GaN, interstitial gallium (Ga_i), μ_tot(q = +2) = 1 μB, μ_tot(q = +1) = 0 μB by HSE06 hybrid DFT (remark: one vibration describes it poorly; such barriers missed their lab check, and real ones can be far lower) → classical barrier to electron trapping by the defect in charge state +2, from configuration-coordinate curves 0.08 eV, Marcus barrier for conduction-band electron capture by the +2 charge state 0.01 eV, height of the crossing point above the initial-state minimum in the configuration coordinate diagram, hole capture at q = +1 0.55 eV, hole capture barrier from Marcus theory (initial charge state +1) 0.30 eV
amorphous SiO2 surface with 1.4 free OH/nm², etch step (*O)3Si(OH) + HF(g) + H2O(g) → (*O)2SiF(OH) + *OH + H2O(g) (HF breaking the Si-O back bond, with H2O as the proton's relay), reaction site: Si, initial bonds to O: 1.62, 1.63, 1.65 and 1.66 Å, bond broken: 1.66 Å, cell area: 1.45 nm² by r2SCAN+rVV10 (remark: not checked against measurements; a lower adsorbed state, with the proton already passed, may exist; one patch of a glass that a learned potential made; one site of one small amorphous model; the surface is metastable, as it has a lower form) → E_coads (both molecules before reaction, negative when bound) -1.23 eV